DFT results

According to MACE-MPA-0+D3(BJ) (machine-learned potential), tetragonal SnSi4C5 (space group I-4m2, tetragonal) has an energy of formation of -0.08 eV per atom.
At the rSCAN level, hexagonal TaW2CN2 (space group P-6m2, hexagonal) (remark: doubtful: it includes the strain energy of another functional's geometry) shows an energy of formation of -0.66 eV per atom.
According to LDA, Sc2AgSnN4 (space group P-6m2) (remark: doubtful: it includes the strain energy of another functional's geometry) has an energy of formation of -0.80 eV per atom.
At the rev-vdW-DF2 level, NiVN2Br2 (space group P-6m2) shows an energy of formation of -0.18 eV per atom.